PtCu (P-6m2, #187) by PW91 (remark: doubtful) → density of electronic states g(E) within roughly 0.2 eV on either side of the Fermi level 0.427 states/eV per atom
ZrSnSe$_4$ (P2/m, #10), isolated sheet, 2 layers by LDA → density of electronic states g(E) within roughly 0.2 eV on either side of the Fermi level 0.237 states/eV per atom